| Formula | Space group | Case | Method | Remark | Total energy minus that of the Cm configuration in which 100% of pairs are unlike [meV per atom] |
|---|---|---|---|---|---|
| triclinic Si₄CSn₂Ge | No. 1 | Cm order with 67% unlike pairs | HISS | doubtful: it includes the strain energy of another functional's geometry | 0.896 |